Computed values

crystal & system & theory & remark & result \\
\hline
amorphous In-Ga-Zn oxide (In:Ga:Zn = 2:1:3) & Zn atom (neighbours O at 1.87, 1.89 and 1.90 Å; nearest metal Zn at 3.00 Å; 2.59 Å from the defect) at an O vacancy (charge +2; the missing O was bonded to 2 In, 1 Ga and 1 Zn; nearest metals In at 2.4 Å, In at 2.5 Å, Zn at 2.6 Å, Ga at 2.8 Å and Zn at 2.9 Å) & LAK ΔSCF on r2SCAN geometries & not checked against measurements; a learned potential made the glass; without the cell's charged background, about 0.2 eV higher per unit of positive charge & Zn 2p BE shift vs. mean Zn BE of the defect-free film 1.16 eV \\
SiMe3(NEt2) adsorbed on 4H-SiC(0001), with one OH on each top Si atom & 1.02 intact molecules per nm² & RPBE-D3//r2SCAN+rVV10 & not checked against measurements; an idealized termination & energy of adsorption, negative when adsorption is favorable -0.57 eV \\
m-phase Hf0.5Zr0.5O2 (P21/c) containing gallium at 6.25% and tantalum at 6.25% of all cations & relaxed lattice parameters and positions (zero stress), one Hf14Zr14Ga2Ta2O64 SQS, no configurational averaging & r2SCAN+rVV10 & not checked against measurements & ε∞ (mean) 4.76 \\
initially clean Cu(111) after adsorption of 1.5 O atoms per nm² & 0.66 nm² slab cell & r2SCAN+rVV10 & from a provisional projection & average back-bond ICOHP to Cu before surface modification (bonds that stay intact, surface Cu that receives 1 added O) -0.86 eV; mean ICOHP of the intact Cu–Cu back bonds after modification, for surface Cu bonded to 1 added O -0.72 eV \\
Σ93 (825)[11-2] symmetric tilt grain boundary in fcc Rh & - & PBEsol & the same calculation in r2SCAN missed its lab check & EGB 1.725 J/m² \\
aqueous conversion of [WO2(C2H4NO2)(C2H5NO2)(OH)] (distorted octahedral, singlet, ligand bound by 1 amine N and 2 carboxyl O, protonated at amine N) to [WO2(C2H4NO2)(C2H5NO2)(OH)(H2O)] (octahedral, singlet, ligand bound by 2 carboxyl O, protonated at amine N) & balanced by liquid water; ligand, in any protonation state: glycinate & ωB97M-V/SMD//B3LYP-D4 with no outer waters & not checked against measurements & standard Gibbs free energy change at 25 °C 36.1 kJ mol⁻¹ \\
polar orthorhombic Hf0.5Zr0.5O2 (space group 29) with cation-site Y at 6.25% and compensating O vacancies on 1.56% of the O sublattice & film orientation (001), biaxial strain -1%, one Hf15Zr15Y2O63 SQS, switching path: uniform, via Pbcm, oxygen through the cation planes & HSE06 on r2SCAN+rVV10 geometries & not checked against measurements & ferroelectric switching barrier 173.5 meV per formula unit \\
amorphous In-Ga-Zn oxide (In:Ga:Zn = 2:3:1) & O atom (neighbours In at 2.10 Å (which has 5 O), In at 2.13 Å (5 O), In at 2.22 Å (6 O), In at 2.31 Å (6 O)), defect-free, quenched sample 2 & LAK ΔSCF on r2SCAN geometries & not checked against measurements; a learned potential made the glass & O 1s BE shift vs. mean O BE of the defect-free film -0.12 eV \\
gaseous ZnMe(NEt2) & name: (diethylamido)(methyl)zinc & ωB97M-V//ωB97X-D3(BJ) & - & N 2p contribution to the orbital from which the electron is removed in vertical ionisation 75 %; H 1s contribution to the orbital from which the electron is removed in vertical ionisation 18 %; rms radius of the hole orbital for vertical ionization 1.5 Å \\
the aqueous cleavage of the Zr-O bond of ZrF3-OZr(OH)3 (a cluster model of ZrO2) by water & 3 further explicit waters, in pure water, hydrolysis & ωB97M-V/SMD//B3LYP-D4 & this method missed its lab check; includes the metal's uptake of water; the metal may hold too few waters; forms with a further bridge, which can be much lower, were left out & electronic energy ΔE of the prereaction complex referenced to the free reactants -149.0 kJ mol⁻¹; transition-state electronic energy for Zr–O bond cleavage relative to separated reactants -109.3 kJ mol⁻¹; electronic energy change from the isolated reactants to the product complex -131.6 kJ mol⁻¹ \\
pristine Ru(0001) & tetrakis(dimethylamido)hafnium adsorbed on a full inhibitor layer of methanesulfonic acid (bound by MeSO3H → CH3SO3* + ½ H2; 5.7 per nm²), less one molecule per cell,, in-plane cell area 1.57 nm² & transition-state theory on rev-vdW-DF2//r2SCAN+rVV10 & not checked against measurements; the inhibitors move aside, over an unknown barrier; with estimated vibrations & Arrhenius Ea for molecular desorption at 250 °C 1.22 eV; log10 of the first-order rate constant for molecular desorption in s⁻¹ at 150 °C 9.0; log10 of the first-order rate constant for molecular desorption in s⁻¹ at 250 °C 11.8 \\
a-Si3N4 surface bearing 4.3 NH2 groups and 4.3 NH groups per nm² & reaction RuCpEt(CO)2 → RuC9H10O2* (in which the surface's Si-N bond parts; RuCpEt(CO)2 = dicarbonyl(cyclopentadienyl)(ethyl)ruthenium) at a full inhibitor layer of acetylacetone (enol) (bound by Hacac + NH2* → C5H7O2* + NH3; 3.4 per nm²), in-plane cell area 1.16 nm², pressure of the gas 10 Pa & transition-state theory on HSE06-D3(BJ)//r2SCAN+rVV10 & not checked against measurements; from a constrained structure, not a true saddle; its edge-sharing tetrahedra may be unusually reactive; one patch of a glass that a learned potential made; the final products' energy is unknown; the slab has a lower form; with estimated vibrations & log10(net TOF / s⁻¹) at 150 °C, without competing reactions -63.0; log10(net TOF / s⁻¹) at 250 °C, without competing reactions -51.5; log10(net TOF / s⁻¹) at 350 °C, without competing reactions -43.7 \\
3C-SiC (F-43m) with N on 1.56% of the Si sites (7.6×10²⁰ cm⁻³) & periodic array of neutral dopants, at the undoped r2SCAN lattice, site symmetry 3m, no spin-orbit coupling & TASK on r2SCAN geometries & not checked against measurements & theoretical mean energy of the majority-spin N p level in the gap (above the valence band edge) 1.09 eV; theoretical bottom of the majority-spin N p level in the gap (above the valence band edge) 0.89 eV; theoretical top of the majority-spin N p level in the gap (above the valence band edge) 1.17 eV; occupancy of the majority-spin N p level in the band gap 100 %; share on N of the majority-spin N p level in the gap 34 % \\
a 3-atom Al cluster on monolayer WSe2 & lowest form found, unreacted with the surface & PBEsol & the same calculation in r2SCAN+rVV10 missed its lab check & average adatom–adatom binding energy per atom of the cluster, isolated-adatom reference (positive = attractive) 0.59 eV; reaction energy for cluster(N) → cluster(N−1) + isolated adatom, all adsorbed 1.21 eV; E_form per atom (vs. bulk metal) 1.97 eV; per-atom atomization energy of the supported cluster, to free atoms and the bare surface 1.84 eV \\
hydroxylated anatase TiO2(001), with 4.7 terminal OH per nm² & reaction O-H* + Ti(NMe2)4 → O-Ti(NMe2)3* + HNMe2 (first ligand exchange), 1.28 nm² cell & RPBE//r2SCAN+rVV10 & r2SCAN+rVV10 missed its lab check on barriers; no saddle was found & overall energy barrier including desorption (largest rise from any state to a later one) 0.01 eV \\
CH3C(CH)(CH3)NH2* on Ni(111) & - & r2SCAN+rVV10//rev-vdW-DF2 & the same calculation in rev-vdW-DF2 missed its lab check & formation energy w.r.t. CH4(g) + NH3(g) + H2(g) 2.59 eV \\
a-Ta2O5 with a surface OH coverage of 4.7 per nm² & reaction [C4H9S]* + HfCl4 → Cl* + [C4H9S]HfCl3* at a full inhibitor layer of butanethiol (bound by BuSH + OH* → C4H9S* + H2O; 3.1 per nm²), less one molecule per cell,, in-plane cell area 1.27 nm² & HSE06-D3(BJ)//r2SCAN+rVV10 & not checked against measurements; an unconfirmed saddle; one patch of a glass that a learned potential made; the slab has a lower form & energy of the transition state with respect to the separated reactants -1.20 eV; activation barrier from the adsorbed state 0.85 eV \\
the gas-phase dissociation Hf(EtCp)(NMe2) → Hf(NMe2) + EtCp & - & ωB97M-V//ωB97X-D3(BJ) & not checked against measurements; spin-contaminated & dissociation energy at 0 K 4.16 eV \\
gas-phase dissociation Rh(EtCp)(C2H4)2⁻ → Rh(C2H4)2⁻ + EtCp & - & ωB97M-V//ωB97X-D3(BJ) & not checked against measurements; the ion is at best metastable & ΔE_diss(0 K) 2.32 eV \\
gaseous ReO3Cl & name: chlorotrioxorhenium & ωB97M-V without VV10//ωB97X-D3(BJ) & not checked against measurements & mean static electronic polarizability ⟨α⟩ 8.77 Å^3 \\
MoOCl4 on the (110) surface of molybdenum precovered with 10.7 NH species per nm² & slab cell with a surface area of 1.12 nm² & RPBE//rev-vdW-DF2 & the same calculation in rev-vdW-DF2 missed its lab check on clean surfaces; the layer rearranges into a higher form than its reference, and a lower one may exist & Ead (negative = bound) -1.15 eV \\
isolated neutral Al–Rh atom pair & state: lowest found, energy reference: free atoms & scalar-relativistic CCSD(T) & not checked against measurements & V(r = 0.2 Å) 10612.5 eV; V(r = 0.25 Å) 6503.5 eV; V(r = 0.3 Å) 4263.4 eV; V(r = 0.35 Å) 2962.2 eV; V(r = 0.4 Å) 2124.3 eV; V(r = 0.45 Å) 1524.7 eV \\
bare α-quartz SiO2(0001), closed by siloxane bridges & band of the antisymmetric C-H stretch of CH2 bonded to C and N (mixed with the antisymmetric C-H stretch of CH3 bonded to N; the lower in wavenumber of 2 such; one mode per cell) at the reacting site after the step Hf(NEtMe)4 → Hf(NEtMe)3* + NEtMe*, 1.4 nm² per periodic cell & r2SCAN+rVV10 & the product may have lower forms & mean internuclear distance r of the bonds taking part in the stretch 1.101 Å; Cartesian interatomic force constant along the bond 27.5 eV/Å²; portion of the band attributable to the stated motion 72 % \\
bare wurtzite ZnO(10-10) & surface Zn atom (bonded to 3 O, and to N of the adsorbate; 0.1 Å below the adsorbate-free surface's top heavy atom; one of 2 alike) beside the adsorbed product of the step Hf(NEtMe)4 → Hf(NEtMe)3* + NEtMe*, coverage 0.75 per nm² & PBEsol ΔSCF on r2SCAN+rVV10 geometries & its lab check passed, but had no case like this; its calibration, in a metal, may not carry over; the product may have lower forms & binding energy Eb of the zinc 2p3/2 level with respect to the vacuum level of the surface without adsorbates (calibrated to one measured line) 1026.36 eV \\